First-principles data

Formula & Case & Method & Remark & Stable charge state across the Si₀.₇₅Ge₀.₂₅ band gap [e] \\
\hline
Ge dangling bond (backed by three Si) with added Cl near the interface of SiO2 on relaxed Si0.75Ge0.25(001) & 0.6 Å from interface 2 on the Si₀.₇₅Ge₀.₂₅ side & r²SCAN & one site in one model; shallow levels aren't counted; a lower structure may be missing & 0.00 \\